ωB97M-V/SMD//B3LYP-D4 predicts that the intermediate in the aqueous cleavage of the Ti-O bond of Ti(OH)3-OTi(OH)3 (a cluster model of TiO2) by HCl (3 further explicit waters, etchant at 1 mol/L, its parts already together, a path on which the metal first binds the new group; at this point: with the bond whole and a new group other than water on the metal) has a Wiberg bond index of the Ti–O bond to the leaving group of 0.64, a partial charge on the central Ti from IAO population analysis of 1.32 e, a leaving O atom charge (IAO) of -0.71 e and a WBI of the newly formed Ti–Cl bond of 0.58.
GGA-PBEsol predicts that the band of the bend of SiH bonded to three Ru (mixed with the wag of H bonded to Ru and Si; antisymmetric stretch of H bonded to Ru and Si; the 3rd highest in wavenumber of 3 such; one mode per cell) at the reacting site before the step Cl* + SiH3* → SiH3Cl (earlier: SiH3Cl dissociates at its bond to Cl) on bare (0001)-oriented Ru (1.0 nm² cell) (remark: not checked against measurements) has an integrated IR absorption intensity per cell, polarised along the surface normal of 1.0 km/mol.
HSE06-D3(BJ)//r2SCAN+rVV10 with a ωB97M-V cluster correction predicts that the reaction O-AlMeCl* + H2O → O-AlMe(OH)* + HCl (co-reactant's ligand exchange; following O-H* + AlMe2Cl → O-AlMeCl* + CH4; the grafted Al is bonded to one O and one OH of the surface) on α-cristobalite SiO₂(101) surface with 4.9 single silanol groups/nm² (1.63 nm² cell) (remark: not checked against measurements) has a reaction energy from separated reactants to separated products of 0.16 eV, a pre-desorption reaction energy E_rxn (vs. separated reactants) of -0.13 eV and a desorption energy E_des of the gaseous product of 0.29 eV.
r²SCAN gives orthorhombic titanium disilicide (Cmcm, orthorhombic) (C49 structure, axes a < c < b, in tension along [001], other stresses relaxed) a volume change at 1% tensile strain of 0.5 %, a volume change at 2.5% tensile strain of 1.3 %, a volume change at 5% tensile strain of 2.6 %, a volume change at 7.5% tensile strain of 4.1 %, a volume change at 10% tensile strain of 5.3 % and a volume change at 12.5% tensile strain of 6.7 %.
LAK on r2SCAN geometries gives a hydroxyl's O at an O vacancy holding two H (charge +2) in amorphous In-Zn-O with In:Zn = 1:5 (remark: such values missed their lab check; a learned potential made the glass; some sites include a lasting rearrangement of the glass) an average absolute ¹⁷O quadrupole coupling constant C_Q for 6 sites of 5.15 MHz, a lowest absolute value of C_Q(¹⁷O) across 6 sites of 3.47 MHz, a maximum magnitude of the ¹⁷O quadrupolar coupling constant C_Q over 6 sites of 6.80 MHz and a standard deviation (1σ) of the magnitude of the ¹⁷O quadrupolar coupling constant C_Q over 6 sites of 1.09 MHz.
PBEsol on HSE06 geometries predicts that a silicon–vacancy defect pair (Si_As–V_As) in zinc-blende gallium arsenide (charge +1, spin 1/2, about Cs symmetry, nucleus: Ga with 3 As at 2.40 Å, 4.34 Å from the atom with the most spin, mean of 2 alike) (remark: this charge is never the stable one) has a ∫(ρ↑ − ρ↓) dV over the atom's Voronoi cell of 0.094 electrons.
G₀W₀@r2SCAN + r2SCAN relaxation energies gives niobium replacing magnesium in cubic ordered Mg₀.₂₅Zn₀.₇₅Se (P4̄3m, cubic) (an ordered alloy) (remark: less sure for a partly filled d or f shell; an unsure finite-size correction; the host's gap may be too narrow; not converged with the cell's size; not checked against measurements) a charge-state transition level (3+/2+) referenced to the VBM of 0.59 eV.
PBE0-D3(BJ)/SMD//B3LYP-D4 gives In-N bond breaking by H2O in the water-solvated InCl₂(H₂O)-NHIn(OH)₂(H₂O) cluster model of InN (3 further explicit waters, in pure water, hydrolysis) (remark: this method missed its lab check; the metal has fewer neighbors than in many solids, so may react far more easily than its film; the metal may hold too few waters; ωB97M-V's barriers on metals are below measured ones; forms with a further bridge, which can be much lower, were left out) a Gibbs energy of activation at 25 °C taken as the largest increase from the reactants or any preceding minimum of 65.6 kJ mol⁻¹ and a log10 of the reaction rate per bond in 1/s from the Eyring equation for pure water at 25 °C of 1.3.